a free-standing (101) film of 6 cation layers cut from anatase (I41/amd) TiO2, 2×1 cell, bare, doped with 1 Sr for Ti and 1 O vacancy per 39 Å² cell, dopants in the middle layers; one-shot HSE06 on r2SCAN+rVV10 orbitals and geometries (remark: not checked against measurements); solution energy (taking up rock-salt SrO and giving off rutile TiO2) 1.474 eV per Sr